Simulation summary

formula, system, theory, remark, result
α-cristobalite SiO2(101) surface with 4.9 single silanol groups per nm², "Cl atom (bonded to Nb; Cl-Nb 2.36 Å; one of 4 alike) of intact adsorbed NbCl5, areal coverage of 0.61 per square nanometer", r2SCAN ΔSCF on r2SCAN+rVV10 geometries, "its lab check passed, but had no case like this", Cl 2p3/2 XPS binding energy referred to the vacuum level of the surface before adsorption and calibrated to a single measured peak 204.67 eV
pristine NiAl(110), "Cl atom (in Cl3MoO; bonded to Mo, and to Al of the surface; Cl-Mo 2.52 Å, Cl-surface Al 2.44 Å) of reacted MoOCl4 (split into Cl3MoO (on Al and Ni) and Cl (on Al and Ni)), areal coverage of 1.08 per square nanometer", PBEsol ΔSCF on r2SCAN+rVV10 geometries, "its lab check passed, but had no case like this; other products may be lower", "EB(Cl 2p3/2) (EF = 0, calibrated to one experimental line) 198.60 eV"
clean m-ZrO2(-111), "Cl atom (bonded to 2 Zr of the surface) of the adsorbed product of the step MoO2Cl2 → MoO2Cl* + Cl*, areal coverage of 0.75 per square nanometer", r2SCAN ΔSCF on r2SCAN+rVV10 geometries, "its lab check passed, but had no case like this; the product may have lower forms", Cl 2p3/2 XPS binding energy referred to the vacuum level of the surface before adsorption and calibrated to a single measured peak 203.23 eV
Mo(110) (clean surface), "Cl atom (bonded to Ta, and to Mo of the surface; one of 2 alike) of intact adsorbed TaCl5, areal coverage of 0.89 per square nanometer", RPBE ΔSCF on r2SCAN+rVV10 geometries, "its lab check passed, but had no case like this; at best metastable, as a reacted form is lower", "EB(Cl 2p3/2) (EF = 0, calibrated to one experimental line) 198.91 eV"